fluorine impurity at the CSL Σ9 (221)[1-10] symmetric tilt boundary in fcc copper, one solute atom per 0.77 nm² by DFT-PBEsol (remark: the same calculation in r2SCAN missed its lab check) → segregation energy from a substitutional site in bulk Cu (negative if bound) (most stable site) -0.71 eV